[r2SCAN+U] Fe10 O11(001) (P-1, triclinic), O-terminated, with Fe, O, Fe, O, Fe and O beneath, from the bulk band edges: electron affinity = 3.19 eV
[HSE06] Cu1 F6 Ir1(111) (P-1, triclinic), terminated by a half layer of F, with 2 F and CuIr beneath, from the bulk band edges: electron affinity = 6.55 eV
[HSE06] Ga1 Mg2 N4 P1(230) (Pmn21, orthorhombic), terminated by MgGa (out of Mg4Ga2P2N4), with N, N, Mg3GaP2N4 (out of Mg4Ga2P2N4) and N beneath, from the bulk band edges: electron affinity = 0.96 eV
[HSE06] Cu1 Rh1 S4 Si1(101) (Imma, orthorhombic), terminated by a half layer of Si, with Cu beneath, from the bulk band edges: electron affinity = 4.15 eV